Crystal  Symmetry  Theory  Remark  net magnetic moment μ [Bohr magnetons per atom]
Rh2Al5  Ibam  DFT (r2SCAN)  -  0.00
CoNi3Pt2  P-3m1, No. 164  DFT (r2SCAN)  -  0.82
Pb15GdPS15  I4mm, No. 107  HSEsol  -  0.22
Ba3Bi2O  Cmcm, No. 63  r2SCAN+rVV10  -  0.00
LuTi6C3O6  P-31m, No. 162  DFT (r2SCAN)  -  0.00
CuZn4AlS6  C2  hybrid DFT (HSE06)  -  0.00
Cd2V2O7  I41md, No. 109  r2SCAN+U  -  0.00
CoBe4Si  F-43m  DFT (PBEsol)  -  0.00
Al2Ti7O15  C2/m, No. 12  DFT (r2SCAN)  the magnetic order is undecided  0.13
BiAlO3  Pcca, No. 54  hybrid DFT (HSE06)  -  0.00
Zr4Fe3RuGe4  P-42m  DFT (r2SCAN)  -  0.67
CuZr2N3  P63/mmc, No. 194  DFT (r2SCAN)  -  0.00